Calculated properties

Calculations on Hf3TiSi2Ge2 (Fmmm) with LDA (VWN) (remark: doubtful: it includes the strain energy of another functional's geometry) yield an energy of mixing from Ti2SiGe and Hf2SiGe in the Pmmm structure of 17.73 meV/atom.